Computed values

Formula & Space group & lab value & Functional & Result \\
\hline
zinc blende AlN & - & AlN (hexagonal, P63mc): cohesive energy = 5.8 eV per atom (atomization energy from thermochemical data at 298 K); AlN (point group 6mm, P63mc): density = 3.26 g/cm³ & DFT-r2SCAN & crystallographic density D$_x$ 3.26 g/cc; cohesive energy E$_c$ 5.80 eV atom⁻¹ \\
VSCl & C2/m, monoclinic & - & r²SCAN+D4 & net magnetization 0.67 Bohr magnetons per atom \\
Ge2Te3 & R-3m & - & r²SCAN+rVV10 & sliding barrier ΔE$_{slide}$ 2.95 meV Å⁻²; interlayer sliding barrier (at the harder gap if there are two) 2.95 meV Å⁻² \\
Cd4GeS6 & Cc & - & r²SCAN+rVV10 & modulus of rigidity (G) 19 GPa; elastic modulus 51 GPa \\